Formula & Space group & Case & Method & Remark & Result \\
\hline
hexagonal GaTi2N & P63/mmc & - & r²SCAN & - & phonon-limited resistivity at 300 K 22.0 μΩ cm \\
tetragonal CuZr4 & I4/mmm & using the Zr4Ag cell parameters & SG4 & - & density of states within about 0.2 eV of the Fermi level 0.932 states/eV per atom \\
tetragonal Sn4NiCu & P4/mmm & - & PBEsol & - & phonon-limited resistivity at 300 K 10.6 μΩ cm \\
L10 AuCu & P4/mmm & -2.4% uniaxial strain along [001] & HSE06 & doubtful & mean Fermi velocity 11.92 10⁵ m/s \\